DFT results

| Formula | Symmetry | Case | measured | Method | Remark | Result |
|---|---|---|---|---|---|---|
| Li2TaSbO6 | No. 146 | - | - | DFT-PBEsol | - | density 6.560 g/cm³; mean distance to the nearest neighbour 1.968 Å; lattice constant a 5.141 Å; lattice constant c 13.69 Å; mean distance from the Sb site to its 6 nearest neighbours 1.989 Å |
| Si (silicon) | No. 206 | +3% biaxial strain in the (001) plane, other dimensions held | unstrained Si (diamond, Fd-3m): highest zone-centre phonon = 521 cm⁻¹ (Raman scattering) | SCC-DFTB (tight binding) | without LO-TO splitting | top optical phonon 443 cm-1 |
| zinc blende Si0.5Ge0.5 | - | - | - | DFT-PBEsol | - | energy of formation 0.0 eV/atom |
| ZrMoN2 | No. 166 | -0.75% biaxial strain in the (0001) plane | - | WC | - | density of states within about 0.2 eV of the Fermi level 0.521 states/eV per atom |
| HfZr2O6 | No. 5 | -2% uniaxial strain along [001] | - | DFT-PBE | - | mean electron mass 0.64 m_e |
| AgBSi | P63/mmc | - | - | PET-OMAD-S (machine-learned potential) | - | volume 14 Å³/atom |
| LiTlBr2 | No. 123 | - | - | PET-OMAD-S (machine-learned potential) | - | energy of formation -1.1 eV/atom |
| ordered Cd0.5Hg0.5Se | No. 156 | - | - | DFT-PBE | without LO-TO splitting | top optical phonon 169 cm-1 |